Compound & Space group & Case & Functional & Remark & Result \\
\hline
Bi2 Cu3 & P-3m1, no. 164 & - & GGA-PBE & - & density of states within about 0.2 eV of the Fermi energy 0.412 states/eV per atom \\
Co4 Ni1 Si10 & Immm, no. 71 & at 4 GPa & rSCAN & - & density of states within about 0.4 eV of the Fermi energy 0.266 states/eV per atom \\
C1 Si1 Sn1 & Cm, no. 8 & - & GGA-PBEsol & - & density of states within about 0.2 eV of the Fermi energy 0.267 states/eV per atom \\
As1 Bi3 S1 Se1 Te4 & - & two-dimensional structure, on the lattice of Bi3SbSeSTe4 & GGA-PBEsol & doubtful & EA 4.62 eV \\
Ge3 N8 Si3 & Pm, no. 6 & -3% uniaxial strain along [001] & GGA-PBEsol & - & hole effective mass (harmonic mean over directions) 1.250 m0; σ_uniaxial (tensile > 0) -7.004 GPa \\
O6 Si1 Sn1 Zn2 & R3, no. 146 & +2% biaxial strain in the (11-20) plane & PET-MAD-S 1.6 (machine-learned potential) & - & E_strain 9.122 meV per atom; mean biaxial stress (tension positive) 7.227 GPa \\
B2 Ga1 N2 Sb1 & P3m1, no. 156 & - & PET-OMAD-S (machine-learned potential) & - & average volume per atom 11.7 Å³ per atom \\
Co1 Hf1 Ni1 Si2 & I-4m2, no. 119 & -1.2% biaxial strain in the (001) plane & GGA-PBEsol & - & average volume per atom 13.0 Å³ per atom \\
Ge1 Si1 W1 & Cmcm, no. 63 & +2% biaxial strain in the (010) plane, other dimensions held & LAK & - & E_strain 17.42 meV per atom; mean biaxial stress (tension positive) 9.326 GPa \\
half-Heusler LuNiBi & - & - & GGA-PBE & without LO-TO splitting & highest phonon wavenumber at q = 0 (without LO–TO splitting) 169 cm⁻¹ \\
In4 S1 Se1 Te2 & Fmm2, no. 42 & at 2 GPa & GGA-PBE & - & average volume per atom 28.7 Å³ per atom \\
Mg1 S1 & F-43m, no. 216 & +1.5% uniaxial strain along [111] & SCAN & - & calculated band-gap energy 4.09 eV \\